First-principles data

W_Hf defect near the interface between amorphous HfO<sub>2</sub> and the amorphous InGaZn<sub>4</sub>O<sub>7</sub> beneath it (0.6 Å into the amorphous HfO2 from interface 1, at a site bonded to 5 O) was studied in hybrid DFT (HSE06) (remark: one site in one model; one charge is only metastable; this method missed its lab check), where its transition level above valence band of amorphous InGaZn4O7 (+2/+1) equals 2.92 eV, its transition level below conduction band of amorphous InGaZn4O7 (+2/+1) equals -0.45 eV, its transition level above valence band of amorphous HfO2 (+2/+1) equals 2.64 eV and its transition level below conduction band of amorphous HfO2 (+2/+1) equals 2.91 eV.
Within hybrid DFT (HSE06), substitutional W on an Zn site with added H near the amorphous Al<sub>2</sub>O<sub>3</sub>/amorphous InGaZn<sub>4</sub>O<sub>7</sub> interface (6.9 Å into the amorphous InGaZn4O7 from interface 1) (remark: one site in one model; the glass itself may hold the carrier; not checked against measurements) is found to have a transition level above valence band of amorphous InGaZn4O7 (+5/+4) of 2.46 eV.